Relaxed structures from a DFT study of the reaction Si-CH3 + CH3OH → Si-OCH3 + CH4 of one molecule with one Si-CH3 bond in porous organosilicate glass (SiCOH) with two methyl groups to three Si (modelled as Si27C18O45H54)

They can include metastable forms, forms that only their symmetry keeps from distorting, and reference structures, such as a clean host or a free molecule. Many lattices were held, and may come from another functional. Learned potentials proposed many of the starting structures, and made any amorphous part.

A cell of the film with the gas or its products, at a minimum along the reaction's path (19 C, 58 H, 46 O and 27 Si atoms), relaxed in r2SCAN+rVV10:
150
Lattice="13.2797 -0.2623 0.3669 -0.2554 13.3476 0.0317 0.3638 0.0324 12.6453" pbc="T T T"
O 4.133 11.508 0.151
Si 6.652 3.393 0.319
O 10.136 1.697 0.447
O 3.37 0.571 0.576
O 8.243 3.522 0.553
O 4.194 6.63 0.629
Si 3.709 8.162 0.746
O 5.036 9.111 0.72
O 6.699 11.098 0.703
Si 11.994 4.776 0.991
H 8.102 7.488 1.092
Si 12.067 12.448 1.062
Si 7.414 12.477 1.12
O 11.682 8.446 1.164
H 8.682 9.184 1.194
Si 9.527 2.904 1.321
H 1.33 2.599 1.43
O 10.643 4.04 1.512
O 6.546 0.178 1.594
O 5.962 2.738 1.627
H 0.653 6.061 1.716
H 12.507 1.419 1.756
H 2.867 3.376 1.816
C 8.388 8.299 1.777
O 12 10.999 1.772
Si 3.033 0.967 2.115
C 2.172 2.587 2.127
O 2.906 8.339 2.121
O 0.538 9.459 2.101
H 6.554 8.828 2.188
C 12.353 0.459 2.26
Si 12.246 9.489 2.261
O 8.483 12.196 2.294
C 13.008 5.318 2.424
H 9.252 7.968 2.357
Si 5.956 1.38 2.504
H 0.004 4.733 2.692
O 7.345 8.602 2.701
H 11.391 0.51 2.781
O 9.096 2.347 2.767
O 4.445 1.056 2.941
O 1.927 13.137 2.865
H 13.147 0.31 2.994
H 12.451 6.039 3.033
Si 1.847 9.186 3.019
H 1.802 2.836 3.127
O 2.544 10.61 3.388
O 11.454 9.236 3.648
O 6.838 1.557 3.846
Si 8.566 12.11 3.925
Si 2.05 12.015 4.041
Si 8.439 1.752 4.125
H 6.149 11.925 4.244
H 1.021 7.253 4.286
H 6.939 10.342 4.33
O 9.874 11.248 4.299
O 9.073 0.287 4.435
C 1.425 8.238 4.537
C 7.026 11.392 4.626
O 0.548 11.792 4.617
H 11.671 0.078 4.896
H 8.708 8.427 4.87
Si 10.636 9.931 4.872
H 4.238 12.537 5.027
H 0.674 8.776 5.125
H 2.312 8.093 5.162
H 8.29 3.88 5.306
C 3.205 12.526 5.379
C 8.71 2.894 5.531
C 9.471 8.716 5.601
H 3.228 0.182 5.712
H 9.778 3.017 5.733
H 7.007 11.458 5.719
C 12.09 -0.013 5.897
H 10.001 7.815 5.923
O 11.689 10.456 6.003
H 12.777 0.827 6.059
Si 12.701 11.723 6.138
H 3.132 11.829 6.221
H 8.231 2.518 6.44
H 8.965 9.138 6.475
H 11.27 0.082 6.613
O 0.142 11.914 7.235
H 1.811 1.391 7.387
H 10.227 1.97 7.941
H 11.717 2.917 7.868
H 3.023 3.939 8.059
H 2.914 0.237 8.163
C 1.955 0.752 8.266
H 6.197 0.907 8.308
C 10.968 2.499 8.547
H 4.474 4.83 8.524
Si 0.305 12.915 8.507
H 7.016 2.443 8.639
H 0.342 4.79 8.644
C 3.452 4.586 8.832
H 2.876 5.516 8.847
H 1.194 9.075 8.942
O 12.438 0.11 9.011
H 10.455 3.327 9.047
C 6.763 1.464 9.06
H 2.021 1.393 9.151
H 2.452 7.85 9.191
H 2.868 9.57 9.194
H 7.7 0.933 9.259
C 2.108 8.843 9.498
Si 11.704 1.338 9.77
O 0.548 11.995 9.824
H 6.243 6.016 9.925
C 13.315 4.773 10.032
H 12.25 5.024 10.017
H 0.576 5.934 9.981
H 11.533 7.755 10.133
H 4.995 7.252 10.172
H 5.307 9.802 10.28
H 6.318 11.26 10.338
O 4.397 2.423 10.372
Si 3.436 3.725 10.465
Si 5.816 1.669 10.619
O 10.49 0.726 10.67
O 12.796 2.057 10.741
C 5.788 6.682 10.666
H 7.033 9.677 10.666
O 1.934 3.24 10.846
Si 0.354 3.636 10.829
C 6.135 10.286 10.806
H 11.645 9.361 10.875
H 6.562 7.385 10.99
C 11.365 8.317 11.057
O 2.755 12.571 11.119
O 5.455 0.211 11.252
H 10.294 8.295 11.28
Si 1.807 8.927 11.314
Si 1.262 11.956 11.27
O 6.729 2.517 11.661
O 3.986 4.689 11.654
O 1.316 10.415 11.747
O 0.653 7.878 11.768
Si 5.165 5.714 12.105
O 3.182 8.571 12.095
Si 3.975 12.918 12.126
Si 10.303 0.374 12.233
O 0.469 12.807 12.382
Si 12.327 7.622 12.46
O 8.554 13.131 12.486
Si 5.759 10.535 12.589
O 13.194 3.763 12.709
O 11.9 6.078 12.724
O 11.135 12.627 12.728
O 6.409 4.897 12.75

A cell of the film with the gas or its products, at a minimum along the reaction's path (19 C, 58 H, 46 O and 27 Si atoms), relaxed in r2SCAN+rVV10:
150
Lattice="13.2797 -0.2623 0.3669 -0.2554 13.3476 0.0317 0.3638 0.0324 12.6453" pbc="T T T"
O 3.353 0.451 0.358
O 8.214 3.371 0.374
O 4.163 6.502 0.415
Si 3.674 8.035 0.515
O 4.987 8.983 0.455
O 6.683 10.964 0.529
Si 11.955 4.677 0.803
Si 7.419 12.338 0.916
Si 12.079 12.352 0.867
O 11.628 8.374 0.986
Si 9.508 2.763 1.13
H 1.361 2.511 1.209
O 10.619 3.905 1.31
O 6.586 0.067 1.397
O 5.911 2.602 1.399
H 12.517 1.338 1.513
H 0.599 5.971 1.547
H 2.902 3.257 1.633
O 12.012 10.921 1.616
Si 3.028 0.845 1.899
C 2.189 2.476 1.921
O 2.884 8.212 1.901
O 0.513 9.333 1.907
C 12.361 0.389 2.037
Si 12.226 9.397 2.081
O 8.502 12.043 2.082
C 12.959 5.213 2.246
Si 5.947 1.255 2.293
H 11.398 0.454 2.555
O 9.109 2.203 2.586
O 4.442 0.901 2.722
O 1.913 13.022 2.654
H 13.155 0.254 2.774
Si 1.839 9.068 2.802
H 1.805 2.718 2.917
H 13.244 4.361 2.871
H 12.393 5.92 2.862
H 7.037 9.737 3.092
O 2.551 10.492 3.146
O 11.44 9.157 3.475
O 6.815 1.484 3.635
H 5.462 10.406 3.565
Si 8.515 11.993 3.71
Si 2.079 11.895 3.821
Si 8.413 1.626 3.934
C 6.488 10.231 3.903
H 0.995 7.167 4.106
O 9.013 0.142 4.248
O 9.728 11.048 4.157
C 1.437 8.14 4.338
O 7.077 11.486 4.265
O 0.592 11.662 4.431
H 11.692 -0.017 4.654
Si 10.628 9.816 4.716
H 8.896 8.084 4.805
H 6.473 9.577 4.78
H 4.312 12.35 4.756
H 2.336 7.97 4.939
H 0.721 8.704 4.946
C 3.283 12.382 5.125
H 8.283 3.722 5.176
C 8.712 2.733 5.36
H 3.353 0.052 5.451
H 9.784 2.853 5.542
C 9.589 8.534 5.522
C 12.158 -0.068 5.639
H 12.872 0.76 5.721
O 11.677 10.422 5.802
H 10.216 7.736 5.931
Si 12.731 11.655 5.923
H 3.198 11.702 5.98
H 8.255 2.324 6.266
H 9.007 8.962 6.344
H 11.377 0.083 6.388
O 0.144 11.844 7.031
H 8.768 12.76 7.055
H 1.838 1.293 7.176
H 9.702 11.303 7.476
H 7.919 11.298 7.599
H 11.652 2.837 7.681
C 8.822 11.899 7.725
H 10.177 1.864 7.777
H 2.994 3.825 7.845
H 2.926 0.127 7.955
C 1.975 0.657 8.059
H 6.188 0.746 8.106
H 4.442 4.723 8.308
Si 0.309 12.841 8.304
H 6.937 2.33 8.382
C 10.921 2.405 8.371
H 0.311 4.698 8.442
C 3.422 4.473 8.618
H 2.842 5.399 8.639
H 1.13 8.978 8.73
O 12.447 0.05 8.789
C 6.733 1.354 8.835
H 8.901 12.236 8.76
H 2.054 1.302 8.94
H 10.403 3.223 8.883
H 7.695 0.87 9.036
H 2.355 7.718 8.97
H 2.819 9.426 8.98
C 2.039 8.718 9.283
Si 11.69 1.246 9.574
O 0.527 11.92 9.624
H 6.215 5.934 9.703
C 13.291 4.683 9.832
H 12.226 4.934 9.824
H 0.553 5.845 9.776
H 4.991 7.18 10.006
H 11.384 7.664 9.978
H 5.346 9.759 10.038
O 4.366 2.3 10.155
H 6.377 11.198 10.161
Si 3.417 3.611 10.252
Si 5.794 1.56 10.398
O 10.494 0.594 10.47
C 5.784 6.586 10.471
H 7.061 9.596 10.46
O 12.768 1.972 10.555
O 1.911 3.146 10.647
Si 0.334 3.551 10.633
C 6.169 10.215 10.597
H 11.507 9.27 10.721
H 6.571 7.269 10.801
C 11.239 8.224 10.908
O 2.753 12.451 10.9
O 5.449 0.104 11.041
Si 1.745 8.808 11.1
Si 1.255 11.853 11.062
H 10.174 8.195 11.16
O 6.71 2.417 11.432
O 3.99 4.569 11.431
O 1.292 10.309 11.53
O 0.56 7.793 11.553
Si 5.158 5.598 11.896
O 3.107 8.413 11.881
Si 3.97 12.802 11.91
Si 10.304 0.235 12.031
O 0.483 12.701 12.191
Si 12.244 7.536 12.283
O 8.562 12.968 12.272
Si 5.755 10.413 12.38
O 13.177 3.692 12.509
O 6.398 4.78 12.55
O 11.148 12.502 12.528
O 11.836 5.988 12.563
O 4.498 11.432 12.583
Si 6.989 3.299 12.754
O 10.475 1.589 12.896

A cell of the film after the reaction, with the volatile product taken out (18 C, 54 H, 46 O and 27 Si atoms), relaxed in r2SCAN+rVV10:
145
Lattice="13.2797 -0.2623 0.3669 -0.2554 13.3476 0.0317 0.3638 0.0324 12.6453" pbc="T T T"
O 3.337 0.482 0.381
O 8.221 3.396 0.379
O 4.172 6.515 0.425
Si 3.676 8.045 0.535
O 4.979 9.01 0.515
O 6.671 10.995 0.528
Si 11.976 4.674 0.799
O 11.624 8.373 0.945
Si 7.414 12.365 0.912
Si 12.056 12.351 0.86
Si 9.516 2.777 1.125
H 1.337 2.52 1.27
O 10.633 3.914 1.305
O 6.586 0.091 1.413
O 5.917 2.626 1.41
H 12.507 1.33 1.527
H 0.608 5.982 1.557
O 11.979 10.915 1.597
H 2.881 3.275 1.669
Si 3.026 0.863 1.929
O 2.853 8.2 1.904
O 0.489 9.337 1.897
C 12.344 0.378 2.042
C 2.178 2.49 1.969
Si 12.202 9.391 2.055
O 8.507 12.063 2.068
C 12.968 5.218 2.248
Si 5.951 1.281 2.309
H 11.383 0.446 2.562
O 9.117 2.208 2.577
O 4.447 0.926 2.74
O 1.921 13.03 2.677
H 13.138 0.231 2.778
Si 1.809 9.064 2.799
H 13.252 4.368 2.875
H 12.392 5.922 2.859
H 1.808 2.729 2.971
H 7.025 9.763 3.039
O 2.524 10.485 3.145
O 11.404 9.139 3.439
H 5.458 10.46 3.493
O 6.824 1.514 3.647
Si 8.52 12.006 3.695
C 6.472 10.255 3.848
Si 2.072 11.889 3.832
Si 8.426 1.642 3.932
H 0.975 7.152 4.091
O 9.738 11.066 4.142
O 9.011 0.152 4.243
O 7.084 11.488 4.247
C 1.393 8.135 4.331
O 0.584 11.676 4.445
H 11.658 -0.048 4.667
H 8.85 8.108 4.739
H 6.423 9.585 4.712
Si 10.611 9.808 4.689
H 4.315 12.326 4.747
H 0.652 8.685 4.921
H 2.282 7.983 4.951
H 8.349 3.756 5.147
C 3.292 12.352 5.131
C 8.751 2.758 5.346
H 3.368 0.015 5.477
H 9.827 2.855 5.522
C 9.538 8.54 5.472
C 12.104 -0.108 5.661
H 12.793 0.737 5.776
O 11.674 10.381 5.779
H 10.141 7.727 5.886
Si 12.709 11.629 5.931
H 3.22 11.656 5.975
H 8.287 2.377 6.26
H 8.948 8.972 6.286
H 11.302 0.009 6.394
O 0.112 11.813 7.043
H 1.837 1.262 7.159
H 11.713 2.855 7.695
H 10.228 1.897 7.752
H 2.921 0.091 7.937
H 3.011 3.84 7.856
C 1.974 0.628 8.043
H 6.197 0.725 8.134
H 4.464 4.725 8.326
Si 0.303 12.821 8.305
H 7.012 2.274 8.417
C 10.964 2.423 8.367
H 0.347 4.689 8.452
C 3.442 4.481 8.633
H 2.868 5.412 8.657
H 1.161 9.004 8.734
O 12.451 0.043 8.8
H 2.061 1.275 8.921
C 6.759 1.309 8.869
H 10.445 3.242 8.876
H 2.369 7.728 8.974
H 2.855 9.43 8.99
H 7.696 0.785 9.087
C 2.065 8.732 9.289
Si 11.702 1.251 9.575
O 0.535 11.909 9.629
H 6.237 5.929 9.725
C 13.317 4.673 9.839
H 12.252 4.925 9.821
H 0.577 5.834 9.789
H 11.496 7.612 9.929
H 4.97 7.145 9.976
H 5.257 9.759 10.094
O 4.391 2.307 10.157
H 6.31 11.187 10.173
Si 3.432 3.61 10.262
Si 5.809 1.555 10.42
O 10.488 0.613 10.457
C 5.77 6.583 10.468
H 6.978 9.579 10.475
O 12.781 1.963 10.566
O 1.929 3.129 10.648
Si 0.353 3.539 10.64
H 11.599 9.232 10.639
C 6.1 10.212 10.626
H 6.53 7.296 10.801
C 11.319 8.192 10.84
O 2.748 12.469 10.925
O 5.446 0.112 11.082
H 10.246 8.171 11.054
Si 1.772 8.817 11.106
Si 1.254 11.856 11.072
O 6.724 2.421 11.446
O 3.987 4.568 11.451
O 1.305 10.312 11.541
O 0.604 7.785 11.566
Si 5.155 5.605 11.904
O 3.14 8.434 11.882
Si 3.957 12.822 11.944
Si 10.293 0.255 12.018
O 0.465 12.699 12.192
Si 12.279 7.524 12.257
O 8.547 13.001 12.266
Si 5.728 10.433 12.415
O 13.202 3.681 12.519
O 6.403 4.793 12.549
O 11.868 5.978 12.542
O 11.131 12.515 12.516
O 4.474 11.453 12.632
Si 6.997 3.315 12.762
O 10.477 1.608 12.881

A cell of the film after the reaction, with the volatile product taken out (18 C, 54 H, 46 O and 27 Si atoms), relaxed in r2SCAN+rVV10:
145
Lattice="13.2797 -0.2623 0.3669 -0.2554 13.3476 0.0317 0.3638 0.0324 12.6453" pbc="T T T"
O 3.329 0.481 0.394
O 8.239 3.38 0.37
O 4.19 6.513 0.427
O 6.693 10.981 0.437
Si 3.687 8.042 0.524
O 4.988 9.008 0.476
Si 11.979 4.689 0.799
O 11.624 8.383 0.946
Si 7.414 12.34 0.895
Si 12.069 12.349 0.88
Si 9.537 2.78 1.125
H 1.339 2.526 1.286
O 10.64 3.927 1.315
O 6.563 0.03 1.423
O 5.937 2.58 1.381
H 12.524 1.329 1.537
H 0.619 6 1.535
O 12.001 10.916 1.624
H 2.885 3.279 1.68
Si 3.025 0.866 1.942
O 2.879 8.212 1.901
O 0.501 9.318 1.893
C 2.181 2.495 1.982
C 12.36 0.38 2.057
Si 12.215 9.385 2.064
O 8.487 12.004 2.059
C 12.98 5.242 2.238
Si 5.957 1.249 2.299
H -0.012 4.659 2.504
H 11.398 0.451 2.575
O 9.133 2.206 2.575
O 4.45 0.925 2.746
O 1.918 13.038 2.695
H 13.152 0.235 2.794
H 12.411 5.953 2.847
Si 1.825 9.063 2.796
H 1.815 2.735 2.985
H 6.995 9.701 3.15
O 2.524 10.492 3.142
H 5.507 10.671 3.209
O 11.425 9.123 3.451
O 6.84 1.488 3.629
Si 8.523 11.978 3.687
C 6.375 10.34 3.789
Si 2.074 11.89 3.842
Si 8.44 1.619 3.919
H 1.011 7.143 4.088
O 9.744 11.042 4.134
O 9.037 0.13 4.21
C 1.416 8.131 4.328
O 7.095 11.48 4.274
O 0.589 11.67 4.46
H 6.028 9.76 4.649
H 11.678 -0.046 4.673
Si 10.62 9.792 4.694
H 4.32 12.329 4.742
H 8.85 8.1 4.757
H 0.667 8.674 4.914
H 2.304 7.992 4.952
C 3.3 12.347 5.136
H 8.337 3.711 5.172
C 8.751 2.715 5.352
H 3.375 0.007 5.49
H 9.824 2.818 5.536
C 9.549 8.526 5.483
C 12.105 -0.116 5.674
H 12.789 0.729 5.814
O 11.676 10.374 5.786
H 10.153 7.708 5.888
Si 12.71 11.621 5.942
H 3.24 11.645 5.975
H 8.286 2.308 6.255
H 8.971 8.96 6.303
H 11.288 -0.011 6.393
H 1.868 1.23 7.144
O 0.113 11.801 7.055
H 11.695 2.856 7.701
H 10.214 1.892 7.781
H 3.011 3.858 7.859
H 2.938 0.067 7.952
C 1.993 0.611 8.04
H 6.17 0.676 8.143
H 4.463 4.746 8.328
Si 0.312 12.817 8.31
H 6.989 2.23 8.378
C 10.958 2.422 8.383
H 0.355 4.699 8.453
C 3.444 4.496 8.638
H 2.867 5.424 8.671
H 1.15 9.007 8.737
O 12.467 0.053 8.797
H 2.076 1.273 8.908
C 6.744 1.276 8.856
H 10.442 3.238 8.899
H 2.363 7.733 8.966
H 2.844 9.436 8.981
H 7.684 0.756 9.071
C 2.058 8.735 9.285
Si 11.716 1.252 9.582
O 0.536 11.911 9.64
H 6.26 5.924 9.731
C 13.323 4.681 9.841
H 12.256 4.927 9.821
H 0.578 5.845 9.792
H 11.469 7.633 9.932
H 5.011 7.154 9.998
O 4.396 2.311 10.147
H 5.174 9.753 10.065
H 6.208 11.195 10.107
Si 3.442 3.618 10.263
Si 5.812 1.557 10.412
H 6.91 9.596 10.382
O 10.515 0.601 10.472
C 5.806 6.579 10.482
O 12.797 1.97 10.566
Si 0.362 3.549 10.643
C 6.029 10.217 10.566
O 1.94 3.142 10.656
H 11.569 9.248 10.654
H 6.577 7.279 10.817
C 11.295 8.205 10.849
O 2.753 12.479 10.929
O 5.449 0.127 11.102
H 10.224 8.178 11.071
Si 1.77 8.815 11.103
Si 1.262 11.858 11.079
O 6.741 2.438 11.414
O 4.012 4.566 11.452
O 1.323 10.314 11.546
O 0.591 7.795 11.554
Si 5.179 5.6 11.913
O 3.134 8.412 11.878
Si 10.316 0.26 12.035
Si 3.958 12.829 11.954
O 0.472 12.696 12.203
Si 12.269 7.534 12.256
O 8.561 13.034 12.287
Si 5.72 10.432 12.369
O 13.204 3.693 12.519
O 11.861 5.987 12.541
O 11.136 12.507 12.545
O 6.418 4.782 12.571
O 4.479 11.457 12.634
Si 7.015 3.302 12.751
O 10.521 1.618 12.886

A cell of the film with the gas or its products, at a minimum along the reaction's path (19 C, 58 H, 46 O and 27 Si atoms), relaxed in r2SCAN+rVV10:
150
Lattice="13.2797 -0.2623 0.3669 -0.2554 13.3476 0.0317 0.3638 0.0324 12.6453" pbc="T T T"
O 5.822 4.728 0.193
O 3.944 11.349 0.199
Si 6.414 3.252 0.415
O 3.171 0.409 0.631
O 9.884 1.512 0.565
O 8.01 3.354 0.635
O 3.943 6.47 0.72
O 4.805 8.942 0.738
Si 3.479 8.014 0.801
O 6.47 10.948 0.889
Si 11.752 4.602 1.084
Si 11.822 12.282 1.098
Si 7.187 12.345 1.219
O 11.456 8.249 1.3
Si 9.282 2.735 1.422
H 1.092 2.423 1.459
O 10.406 3.861 1.613
O 6.329 0.067 1.674
O 5.732 2.623 1.742
H 12.266 1.245 1.83
H 2.623 3.218 1.831
H 0.419 5.877 1.807
O 11.722 10.828 1.793
Si 2.808 0.813 2.16
C 1.936 2.426 2.154
O 2.677 8.224 2.175
O 0.32 9.375 2.171
C 12.106 0.277 2.315
Si 12.016 9.346 2.34
O 8.282 12.122 2.386
C 12.772 5.139 2.515
Si 5.72 1.25 2.595
H 11.144 0.323 2.836
O 8.841 2.194 2.874
O 1.701 12.982 2.909
H 12.9 0.109 3.046
O 4.206 0.914 3.009
H 12.218 5.864 3.121
Si 1.625 9.062 3.083
H 1.566 2.684 3.151
H 13.044 4.291 3.151
O 2.334 10.471 3.492
O 11.256 9.131 3.751
O 6.584 1.406 3.953
Si 8.342 11.987 4.012
Si 1.831 11.887 4.11
Si 8.184 1.61 4.237
H 0.76 7.12 4.313
H 6.678 10.201 4.277
H 5.919 11.793 4.332
O 9.641 11.116 4.391
O 8.816 0.147 4.574
C 1.187 8.091 4.582
C 6.796 11.222 4.655
O 0.326 11.674 4.685
H 11.463 -0.01 4.976
H 8.594 8.195 4.989
Si 10.434 9.819 4.969
H 4 12.481 5.113
H 2.071 7.913 5.202
H 0.449 8.633 5.184
H 7.995 3.73 5.427
C 2.963 12.44 5.451
C 8.451 2.758 5.638
C 9.303 8.585 5.725
H 6.787 11.186 5.75
H 2.95 0.094 5.77
H 9.519 2.914 5.815
C 11.904 -0.097 5.969
H 12.612 0.73 6.1
H 9.876 7.741 6.12
O 11.468 10.371 6.099
Si 12.494 11.627 6.212
H 2.897 11.752 6.301
H 8.006 2.362 6.556
H 8.739 9.022 6.555
H 11.102 0.027 6.701
H 1.453 1.359 7.539
H 9.429 11.483 7.535
O 13.214 11.556 7.674
H 11.543 2.733 7.924
H 10.03 1.819 7.991
H 2.789 3.809 8.145
H 2.619 0.208 8.22
C 1.649 0.688 8.383
H 6.037 0.802 8.383
H 8.018 10.954 8.486
C 8.937 11.547 8.516
C 10.775 2.341 8.599
H 4.225 4.718 8.623
Si 0.061 12.781 8.608
H 6.778 2.373 8.741
H 8.664 12.594 8.709
C 3.206 4.455 8.925
H 2.617 5.375 8.949
H 0.916 8.926 9.021
H 10.274 3.187 9.081
H 13.369 4.383 9.105
O 12.139 -0.114 9.161
C 6.559 1.381 9.15
H 2.137 7.66 9.248
H 1.73 1.289 9.293
H 2.611 9.364 9.256
H 7.515 0.892 9.369
C 1.829 8.661 9.565
O 9.746 11.013 9.553
H 10.508 11.602 9.658
Si 11.46 1.193 9.86
O 0.34 11.83 9.891
H 6.033 5.894 10.029
C 13.072 4.623 10.131
H 12.008 4.878 10.128
H 0.337 5.781 10.08
H 4.744 7.093 10.255
H 11.253 7.627 10.257
H 5.297 9.703 10.33
O 4.155 2.272 10.438
H 6.259 11.187 10.497
Si 3.203 3.579 10.551
Si 5.58 1.533 10.697
O 10.214 0.644 10.753
O 12.579 1.894 10.809
C 5.548 6.549 10.76
H 7.004 9.622 10.824
O 1.701 3.096 10.941
C 6.076 10.194 10.922
H 11.347 9.219 11.018
H 6.294 7.277 11.092
C 11.088 8.169 11.194
O 2.537 12.399 11.191
O 5.232 0.058 11.289
Si 13.4 3.219 11.285
Si 1.046 11.785 11.343
H 10.018 8.139 11.417
Si 1.554 8.749 11.384
O 3.77 4.527 11.742
O 6.465 2.367 11.772
O 1.088 10.245 11.819
O 0.394 7.715 11.856
O 2.933 8.383 12.149
Si 4.934 5.57 12.196
Si 3.77 12.751 12.181
Si 10.048 0.22 12.305
O 0.243 12.641 12.445
Si 12.071 7.455 12.568
O 8.307 12.962 12.556
Si 5.585 10.378 12.686
O 10.911 12.48 12.737
O 12.944 3.585 12.797
O 11.657 5.903 12.82

A cell of the film with the gas or its products, at a minimum along the reaction's path (19 C, 58 H, 46 O and 27 Si atoms), relaxed in r2SCAN+rVV10:
150
Lattice="13.2797 -0.2623 0.3669 -0.2554 13.3476 0.0317 0.3638 0.0324 12.6453" pbc="T T T"
O 3.957 11.36 0.163
Si 6.418 3.219 0.332
O 9.934 1.562 0.507
O 3.158 0.397 0.616
O 8.008 3.351 0.576
O 3.963 6.481 0.708
O 4.814 8.946 0.661
O 6.513 10.916 0.727
Si 3.491 8.023 0.785
Si 11.722 4.692 1.056
O 11.431 8.359 1.239
Si 7.219 12.285 1.172
Si 11.888 12.329 1.161
H 1.157 2.475 1.435
Si 9.292 2.767 1.368
O 5.735 2.53 1.626
O 10.386 3.922 1.564
O 6.353 -0.019 1.659
H 12.303 1.312 1.834
H 2.706 3.224 1.827
H 0.358 6.007 1.789
O 11.823 10.891 1.892
Si 2.82 0.814 2.147
C 1.993 2.452 2.14
O 0.335 9.293 2.145
O 2.737 8.25 2.184
C 12.15 0.356 2.343
Si 12.046 9.364 2.342
O 8.284 11.988 2.347
Si 5.742 1.196 2.536
C 12.725 5.241 2.495
O 8.864 2.21 2.814
H 11.182 0.402 2.852
O 1.685 13.015 2.914
O 4.232 0.871 2.976
H 12.936 0.218 3.089
H 1.618 2.718 3.133
H 13.023 4.39 3.116
H 12.157 5.942 3.116
Si 1.646 9.057 3.073
O 2.29 10.498 3.467
O 11.285 9.106 3.745
O 6.611 1.408 3.882
Si 8.361 11.943 3.979
Si 1.803 11.909 4.106
Si 8.211 1.596 4.167
H 0.847 7.102 4.328
H 5.942 11.779 4.333
H 6.694 10.184 4.388
O 9.66 11.082 4.382
O 8.852 0.129 4.455
C 1.233 8.093 4.584
C 6.819 11.229 4.687
O 0.3 11.714 4.691
H 8.657 8.119 4.921
H 11.408 -0.043 5.005
Si 10.451 9.788 4.963
H 3.996 12.416 5.093
H 2.117 7.961 5.216
H 0.468 8.615 5.17
H 8.047 3.689 5.417
C 2.961 12.424 5.44
C 8.488 2.704 5.597
C 9.311 8.543 5.689
H 2.998 0.09 5.758
H 9.557 2.836 5.784
H 6.827 11.279 5.781
C 11.803 -0.148 6.015
H 9.876 7.722 6.141
O 11.48 10.325 6.107
H 12.448 0.714 6.225
Si 12.467 11.616 6.23
H 2.874 11.743 6.293
H 8.034 2.283 6.499
H 8.684 8.989 6.466
H 10.958 -0.118 6.71
H 1.647 1.261 7.498
O 13.207 11.547 7.685
H 9.967 1.808 8.04
H 11.415 2.819 7.955
H 2.787 3.803 8.114
H 2.726 0.083 8.272
H 5.702 0.972 8.254
C 1.775 0.613 8.373
C 10.691 2.367 8.64
H 4.235 4.697 8.585
Si 0.102 12.802 8.594
H 6.761 2.334 8.658
H 8.81 10.168 8.715
C 3.211 4.455 8.886
H 2.636 5.385 8.892
O 8.646 12.188 8.944
C 6.394 1.363 9.007
H 0.957 8.988 9.001
H 10.368 10.987 8.984
O 12.249 0.03 9.078
H 7.24 0.672 9.068
H 13.359 4.422 9.066
H 10.152 3.171 9.151
H 2.17 7.717 9.241
H 1.845 1.245 9.263
H 2.646 9.421 9.277
C 9.307 10.967 9.27
C 1.857 8.716 9.562
H 8.984 12.854 9.565
Si 11.487 1.231 9.844
O 0.296 11.878 9.917
H 0.313 5.843 10.026
H 6.016 5.89 9.999
C 13.054 4.677 10.087
H 11.988 4.925 10.072
H 11.197 7.687 10.22
H 5.119 9.804 10.234
H 4.81 7.162 10.276
H 9.232 10.743 10.343
H 6.276 11.145 10.372
O 4.123 2.294 10.467
Si 3.183 3.611 10.529
Si 5.555 1.542 10.63
O 10.291 0.554 10.743
H 6.808 9.486 10.655
O 12.537 1.97 10.836
C 5.585 6.555 10.755
C 5.977 10.182 10.8
O 1.675 3.148 10.91
H 11.381 9.286 10.962
H 6.379 7.226 11.096
C 11.065 8.253 11.148
O 2.541 12.409 11.161
O 5.229 0.08 11.268
Si 13.381 3.294 11.266
Si 1.044 11.819 11.347
H 9.998 8.269 11.392
Si 1.545 8.782 11.377
O 6.514 2.376 11.647
O 3.736 4.584 11.704
O 0.357 7.76 11.805
O 1.081 10.277 11.821
Si 4.933 5.577 12.176
O 2.896 8.376 12.166
Si 3.772 12.762 12.154
Si 10.114 0.224 12.323
Si 12.04 7.531 12.529
O 0.287 12.682 12.478
Si 5.576 10.375 12.586
O 8.372 12.968 12.556
O 12.948 3.7 12.775
O 6.156 4.72 12.808
O 11.601 5.99 12.797
O 10.957 12.491 12.816
